Q: What does HSE06 give for B4Ba3Be4O21Si4 (space group P2_1, monoclinic)?
A: The theoretical smallest valence-to-conduction band separation at the same k-point is 8.03 eV.

Q: What does r2SCAN give for CaSc2O4 (space group Pnma)?
A: The theoretical smallest valence-to-conduction band separation at the same k-point is 4.03 eV.

Q: What does HSE06 give for LiGa3SnP4 (space group P3m1)?
A: The theoretical smallest valence-to-conduction band separation at the same k-point is 2.48 eV.

Task: estimate the r2SCAN+U result for FeMoO3 (space group P-1, triclinic).
Answer: theoretical smallest valence-to-conduction band separation at the same k-point 1.05 eV and theoretical band gap with SOC 1.05 eV